Within r2SCAN ΔSCF on r2SCAN+rVV10 geometries, a surface Al atom (bonded to 4 O, and to Cl of the adsorbate; 1.0 Å below the adsorbate-free surface's top heavy atom) beside reacted TiCl4 (split into Cl3Ti (on Al and O) and Cl (on Al)) on bare amorphous Al2O3 (coverage 0.90 per nm²) (remark: its lab check passed, but had no case like this; one small patch, and a learned potential made the glass; its calibration, in a metal, may not carry over; other products may be lower) is found to have a core-level Al 2p3/2 binding energy (from the vacuum level of the adsorbate-free surface, calibrated to one measured line) of 80.40 eV.
A surface Al atom (bonded to 6 Ru and 4 Al, and to Al of the adsorbate; 0.1 Å below the adsorbate-free surface's top heavy atom) beside intact adsorbed Al(NMe2)3 on clean RuAl(110) (coverage 1.00 per nm²) was studied in r2SCAN ΔSCF on r2SCAN+rVV10 geometries (remark: its lab check passed, but had no case like this; its calibration, in a metal, may not carry over), where its core-level Al 2p3/2 binding energy (from the Fermi level, calibrated to one measured line) equals 71.77 eV.
Within r2SCAN ΔSCF on r2SCAN+rVV10 geometries, a surface Al atom (bonded to 6 Ni and 2 Al, and to Cl of the adsorbate; 0.2 Å above the adsorbate-free surface's top heavy atom; one of 2 alike) beside intact adsorbed AlCl3 on clean NiAl(110) (coverage 1.08 per nm²) (remark: its lab check passed, but had no case like this; its calibration, in a metal, may not carry over) is found to have a core-level Al 2p3/2 binding energy (from the Fermi level, calibrated to one measured line) of 72.89 eV.
Within r2SCAN ΔSCF on r2SCAN+rVV10 geometries, an Al atom (in C2H5Al; bonded to 2 C, and to 2 O of the surface) of the adsorbed product of the step O-AlMe2* + H → O-AlMe(CH2)* + H2 (earlier: AlMe3 monomer binds at O-H and loses Me as CH4) on α-cristobalite SiO2(101) surface with 4.9 single silanol groups per nm² (coverage 0.61 per nm²) (remark: its lab check passed, but had no case like this; its calibration, in a metal, may not carry over; the product may have lower forms) is found to have a core-level Al 2p3/2 binding energy (from the vacuum level of the adsorbate-free surface, calibrated to one measured line) of 79.25 eV.
A surface Al atom (bonded to H and 6 Al; 0.4 Å above the adsorbate-free surface's top heavy atom) beside reacted HBr (split into Br (on Al) and H (on Al)) on clean Al(111) (coverage 0.91 per nm²) was studied in PBEsol ΔSCF on r2SCAN+rVV10 geometries (remark: its lab check passed, but had no case like this; other products may be lower), where its core-level Al 2p3/2 binding energy (from the Fermi level, calibrated to one measured line) equals 72.47 eV and its core-level Al 2p3/2 binding-energy shift (relative to the substrate's own line) equals -0.18 eV.
Within r2SCAN ΔSCF on r2SCAN+rVV10 geometries, a surface Al atom (bonded to 3 N, and to C of the adsorbate; 0.1 Å above the adsorbate-free surface's top heavy atom) beside intact adsorbed C2H4 on clean AlN(10-10) (coverage 1.08 per nm²) (remark: its lab check passed, but had no case like this; its calibration, in a metal, may not carry over) is found to have a core-level Al 2p3/2 binding energy (from the vacuum level of the adsorbate-free surface, calibrated to one measured line) of 77.60 eV.
Within r2SCAN ΔSCF on r2SCAN+rVV10 geometries, an Al atom (in C2H6Al; bonded to 2 C, and to 2 O of the surface) of reacted AlMe3 (split into C2H6Al (on O) and CH3 (on Ga)) on a-InGaZnO4 functionalized with OH at 6.9 groups/nm² (coverage 0.86 per nm²) (remark: its lab check passed, but had no case like this; one small patch, and a learned potential made the glass; the surface is metastable, as it has a lower form; its calibration, in a metal, may not carry over; other products may be lower) is found to have a core-level Al 2p3/2 binding energy (from the vacuum level of the adsorbate-free surface, calibrated to one measured line) of 77.83 eV.